Q: What does PBEsol ΔSCF on r2SCAN+rVV10 geometries give for a C atom (in CF; bonded to F, and to 2 Ni and 2 Al of the surface) of reacted CF2 (split into CF (on Al and Ni) and F (on Al)) on bare NiAl(110) (coverage 1.08 per nm²) (remark: not checked against measurements; other products may be lower)?
A: The carbon 1s core-electron binding energy shift (ΔCEBE) from C bonded to 2 F in gaseous CF₂, after addition of the work function of the surface without adsorbate is -8.59 eV.

Q: What does r2SCAN-D4//ωB97X-D3(BJ) give for gaseous IrOBr⁻ (doublet, anion of: bromooxoiridium) (remark: a ground state's spin is unsure)?
A: The quartet-state electronic energy with respect to the doublet state is 0.06 eV.

Task: estimate the ωB97M-V//ωB97X-D3(BJ) result for gaseous WF5(NH2) (name: amidopentafluorotungsten).
Answer: W 5d character of the excess-electron orbital in the relaxed anion 69 %, F 2p character of the excess-electron orbital in the relaxed anion 22 %, fraction of the excess-electron orbital not spanned by the occupied free-atom shells at the anion equilibrium geometry 6 % and RMS radius of the excess-electron orbital in the relaxed anion 1.4 Å

Q: What does PBEsol give for Au_5 cluster adsorbed on Ru(0001) (best structure from the search, no reaction with the substrate) (remark: the same calculation in r2SCAN+rVV10 missed its lab check; a larger cell may hold a lower, longer shape)?
A: The cluster binding energy per atom vs. separated adatoms on the surface (positive = bound) is 0.17 eV, the binding energy of one atom to the rest of the adsorbed cluster, relative to an isolated adatom (positive if bound) is 0.33 eV, the energy per atom relative to the bulk metal is -0.12 eV, the per-atom atomisation energy of the adsorbed cluster into gas-phase atoms, leaving the clean slab is 3.85 eV and the reaction energy for dissociation into adsorbed fragments of 3 and 2 atoms is 0.37 eV.

Task: estimate the rev-vdW-DF2 result for SiHCl3 adsorbed on Mo(110), with half a layer of O in threefold hollows (2×1) (coverage 0.89 per nm², reacted: split into SiHCl2 (on O) and Cl (on Mo), 1 Si-Cl bond opened) (remark: not checked against measurements; other products may be lower).
Answer: adsorption energy of the reacted state relative to the gas-phase molecule (negative if exothermic) -1.73 eV

Q: What does PBE0-D3(BJ)/SMD//B3LYP-D4 with 12 explicit outer waters give for the proton-coupled electron transfer [VOCl(H₂O)₄]⁺ + e⁻ + H⁺ → [VCl(OH)(H₂O)₄]⁺ in water (remark: the method's mean absolute error on like measurements is 0.19 V)?
A: The standard reduction potential vs. SHE is 0.70 V.

Task: estimate the HSE06-D3//r2SCAN+rVV10 result for Ru(EtCp)2 adsorbed on bare rutile SnO2(110) (intact molecule, surface coverage 0.78 nm^-2) (remark: not checked against measurements; depends on the slab's thickness).
Answer: E_ad (negative values indicate attraction to the surface) -1.79 eV

Task: estimate the CCSD(T)//ωB97X-D3(BJ) result for the gas-phase ion-pair formation e⁻ + In(MeCp) → In⁺ + MeCp⁻ + e⁻ (remark: not checked against measurements).
Answer: thermochemical threshold E_th(0 K) 7.24 eV

Task: estimate the rev-vdW-DF2 result for CO₂ bound to the (001) face of β-Mo₂N terminated by both molybdenum and nitrogen (remark: this method missed its lab check).
Answer: adsorption energy, with more negative values meaning stronger binding -1.93 eV and formation energy (gas-phase references: H₂O, CH₄, H₂) 0.06 eV

Task: estimate the harmonic transition-state theory on RPBE//rev-vdW-DF2 result for the bond scission of adsorbed SiCl₂ that gives SiCl* and Cl* on iridium (111).
Answer: log10(k_f/s⁻¹) at 200 °C 10.5, log10(k_f/s⁻¹) at 300 °C 10.9, log10(k_f/s⁻¹) at 400 °C 11.2, log₁₀(k_−1/s⁻¹), reverse step, per site with θ = 1 for each reacting adsorbate, T = 300 °C 9.7 and common logarithm of the reaction probability per molecule striking the surface from the gas at 300 °C 0.0

Task: estimate the r2SCAN+rVV10 result for one N2 molecule in amorphous carbon-doped silicon oxide (SiCOH) with a methyl/Si molar ratio of two thirds (represented by Si₂₇C₁₈O₄₅H₅₄) (static structure, most stable location in one simulation box, center-to-nearest-atom distance in undisturbed glass: 3.12 Å, shortest contact: N···H 2.66 Å) (remark: the glass is a bond-switching model).
Answer: net charge of the molecule from Bader analysis -0.01 e, separation of the bonded atoms in the molecule 1.112 Å, largest single-atom displacement of the glass network 0.27 Å and strain energy of the glass network 0.00 eV

Task: estimate the PBE0-D3(BJ)//ωB97X-D3(BJ) result for the gas-phase dissociative ionization e⁻ + GaFCl → GaF⁺ + Cl + 2 e⁻ (remark: not checked against measurements).
Answer: thermochemical threshold E_th(0 K) 12.43 eV

Task: estimate the r2SCAN + transition-state theory with a kT/h prefactor result for ordinary In–O bond in the vicinity of the interface of amorphous Al₂O₃ on amorphous In₃GaZn₂O₈ (3.3 Å into the amorphous In3GaZn2O8 from interface 2, total charge 0, reaction: among the atoms of In-O + HF, a step that breaks Zn-O and O-H and forms Zn-O, Zn-O and O-H) (remark: one path at one site in one model; a more direct path may be much lower; not checked against measurements).
Answer: lg(k_f/s⁻¹), ZPE-corrected, at 125 °C 0.3, lg(k_f/s⁻¹), ZPE-corrected, at 400 °C 5.7, log10(k_rev/s⁻¹) with zero-point energy correction at 125 °C -4.1 and log10(k_rev/s⁻¹) with zero-point energy correction at 400 °C 3.1

Task: estimate the transition-state theory on HSE06-D3(BJ)//r2SCAN+rVV10 result for the reaction N-H* + MoCl5 → N-MoCl4* + HCl on a-Si₃N₄ surface at coverages of 4.3 nm⁻² for F and 4.3 nm⁻² for NH (in-plane cell area 1.16 nm², pressure of the gas 10 Pa) (remark: not checked against measurements; its edge-sharing tetrahedra may be unusually reactive; one patch of a glass that a learned potential made; the slab has a lower form).
Answer: −k_B d ln k_des/d(1/T) of the gaseous product at 250 °C 0.36 eV and log10 of the desorption rate constant of the gaseous product in s⁻¹ at 250 °C 11.3

Task: estimate the optB88-vdW//rev-vdW-DF2 result for the reaction Al(CH3CH(CH2)CH3)2(EtCp)* → Al(CH3CH(CH2)CH3)2* + (EtCp)* on Al/Co-terminated CoAl(110) (remark: the same calculation in rev-vdW-DF2 missed its lab check; the program warned about an electronic state).
Answer: transition-state energy relative to the adsorbed reactant 0.45 eV

Q: What does r2SCAN+rVV10 give for atomic O adsorbed on hydroxylated bixbyite In2O3(111), with 3.4 bridging OH per nm² (areal density of adsorbates: 0.56 nm⁻²) (remark: a bond of the surface opens)?
A: The deformation energy of the surface is 2.39 eV, the adsorbate-surface interaction energy E_int at the adsorbed geometry is -4.58 eV, the E_ads,nl (nonlocal dispersion part of the adsorption energy) is -0.09 eV, the ΔZPE_ads is 0.09 eV and the highest harmonic wavenumber of the adsorbate is 875 cm^-1.